Computed values

Within r²SCAN+rVV10, Ge(111) terminated with 1 ML H (one per top Ge atom) and loaded with 3.2 HCl/nm² (1.25 nm² cell) (remark: a rebuilt layer, which a real surface needn't reach; from a provisional projection) is found to have a mean ICOHP per Cl-Ge bond, added Cl with 1 Ge neighbors of -5.87 eV and an average covalent bond order ICOBI between Cl and Ge for newly added Cl bonded to 1 Ge of 0.84.